Calculated properties

Task: estimate the DFT-LDA result for the VTiAs(100) surface in #129 (8.9-Å-thick slab).
Answer: N(E) within ~0.2 eV of EF 0.932 states/eV per atom

Q: What does r²SCAN+SOC give for the (110) surface of Au4Cu5Zn in C2/m (11.2 Å film)?
A: The N(E) within ~0.2 eV of EF is 0.314 states/eV per atom.

Task: estimate the hybrid DFT (HSE06) result for a (100)-oriented film of AlZn₂CaSi (film thickness ca. 12 Å, Miller indices {100} in the underlying tetragonal lattice, Li substitution at the outermost Ca positions).
Answer: N(E) within ~0.2 eV of EF 0.197 states/eV per atom

Task: estimate the hybrid DFT (HSE06) result for the InAu₄Pd(100) surface in #12 (4.3-Å-thick slab) (remark: doubtful).
Answer: N(E) within ~0.2 eV of EF 0.272 states/eV per atom

Q: What does BEEF-vdW give for the (001) surface of HgSn3SbAs in P21/m (8.9 Å film)?
A: The N(E) within ~0.2 eV of EF is 0.507 states/eV per atom.

Task: estimate the hybrid DFT (HSE06) result for the ZnIr₂V(110) surface in #123 (9.9-Å-thick slab).
Answer: N(E) within ~0.2 eV of EF 0.483 states/eV per atom

Q: What does HSE12s give for Ag₃Mg₄Ge in #166?
A: The N(E) within ~0.2 eV of EF is 0.260 states/eV per atom.

Q: What does DFT (r2SCAN) give for RuRh in P-3m1?
A: The N(E) within ~0.2 eV of EF is 0.995 states/eV per atom and the Fermi velocity averaged over the Fermi surface is 4.656 10⁵ m/s.

Task: estimate the DFT (PBEsol) result for the Ga₄CoIrSc₂(010) surface in #38 (6.1-Å-thick slab).
Answer: N(E) within ~0.2 eV of EF 0.797 states/eV per atom

Task: estimate the DFT (PBEsol) result for the Pd₂ThGe₂(100) surface in #139 (4.3-Å-thick slab).
Answer: N(E) within ~0.2 eV of EF 0.589 states/eV per atom

Q: What does r²SCAN+SOC give for the CuRhYLa(110) surface in #216 (9.9-Å-thick slab) (remark: doubtful)?
A: The N(E) within ~0.2 eV of EF is 0.829 states/eV per atom.

Task: estimate the DFT (PBEsol) result for the AlCo₂Si₂(101̄0) surface in #164 (10.1-Å-thick slab).
Answer: N(E) within ~0.2 eV of EF 0.508 states/eV per atom

Task: estimate the hybrid DFT (HSE06) result for the (100) surface of BaAuIn3 in I4mm (7.1 Å film) (remark: doubtful).
Answer: N(E) within ~0.2 eV of EF 0.428 states/eV per atom

Task: estimate the hybrid DFT (HSE06) result for the CoSc₂Si₂(100) surface in #127 (12.2-Å-thick slab).
Answer: N(E) within ~0.2 eV of EF 0.475 states/eV per atom

Q: What does DFT (PBEsol) give for the CuRhTi₆(100) surface in #139 (6.4-Å-thick slab)?
A: The N(E) within ~0.2 eV of EF is 1.542 states/eV per atom.

Task: estimate the mBEEF result for Pd₂MgAs in #63.
Answer: N(E) within ~0.2 eV of EF 0.350 states/eV per atom